Simulation summary

DFT (PBEsol) gives Cu2Se (space group No. 166) (using the Cu2S cell parameters) (remark: without LO-TO splitting) a highest-frequency Γ mode without LO–TO splitting of 325 cm⁻¹. rSCAN predicts that rock-salt BaTe (space group No. 225) (+2.4% [001] uniaxial strain) has a computed smallest direct gap of 2.187 eV.